Computed values

- TiFeCuAl [F-43m], neutral Cu-on-Fe antisite, 32-atom cell: PBEsol density of states within about 0.4 eV of the Fermi level 0.758 states/eV per atom
- Au$_2$Pd$_5$Zn$_2$ [C2/m]: r2SCAN energy of formation -0.32 eV per atom
- Hf$_2$S$_3$Se [Pm]: r²SCAN+D3(BJ) (remark: doubtful: two programs disagree under rVV10) hole mass (harmonic mean over directions) 0.364 m_e
- GaLi$_2$Rh [F$\bar{4}$3m], neutral V$_{\mathrm{Li}}$ defect (next to 4 Ga and 4 Li), simulation box of 32 atoms: vdW-DF density of states within about 0.4 eV of the Fermi level 0.330 states/eV per atom
- C$_2$Hf$_4$SbZn [P$\bar{6}$m2], Nb$_{\mathrm{Hf}}$ defect (site 1 of 2), 1 out of 16: SOGGA substitution energy 0.60 eV
- Ti2Pt9Zn [P4/mmm], neutral Pt vacancy (site 2 of 4), 24-atom cell, from the pure elements: PET-MAD-S 1.6 (machine-learned potential) defect formation energy 1.92 eV
- L21 AlCo$_2$Nb, W$_{\mathrm{Nb}}$ defect, 1 out of 8: PBEsol density of states within about 0.4 eV of the Fermi level 0.562 states/eV per atom, spin polarisation near the Fermi level -3.23 %, net spin moment of the cell 16.73 μB, largest spin moment on one atom 1.054 μB
- Fe$_3$O$_{12}$RuSr$_4$ [P4/mmm], neutral V$_{\mathrm{Fe}}$ defect (site 1 of 3), simulation box of 40 atoms: r2SCAN spin polarisation near the Fermi level 53.81 %, largest spin moment on one atom 2.989 μB